1. ZnC2S4 (No. 14), [001] axis strained uniaxially by -1.5%: rev-vdW-DF2 mean atomic volume 18.3 Å³ per atom
2. BaSnO2 (P4/nmm), on the lattice of PbSnO2: HSE06@PBE calculated energy gap 1.60 eV